Calculated properties

At the optB88-vdW level, Cl6NO2P (C2/m) shows a volume of 19.4 Å3/atom.

At the DFT-r2SCAN level, PdPtZnZr (Imm2) shows a volume of 16.4 Å3/atom.

At the DFT-r2SCAN level, MgS5Zn4 (R3m) shows a volume of 20.2 Å3/atom.

According to DFT-PBEsol, AuInZr (F-43m) has a volume of 22.1 Å3/atom.